DFT results

At the RPBE level, diffusion of the interstitial N along the Σ5 (310)[001] symmetric tilt grain boundary in L12 Al3Sc (remark: not checked against measurements) shows a defect formation energy at the boundary minus that of the same defect in bulk Al₃Sc of -1.02 eV.

At the GGA-PBEsol level, diffusion of the Al vacancy along the coincidence interface of Al3Sc(111) with O-terminated α-quartz SiO2(0001) (coincidence-site match of 3:4 surface cells, θ = 30°, SiO₂ strain 1.7%, 1.7%) (remark: the same calculation in r2SCAN missed its lab check; an idealized interface; a lower structure may exist) shows a defect formation energy at the boundary minus that of the same defect in bulk Al₃Sc of -1.68 eV.